Fe5Cu in Cmmm / r2SCAN / Fe 3d PDOS at EF (states/eV/Fe atom) 0.76 / Cu 3d PDOS at EF (states/eV/Cu atom) 0.33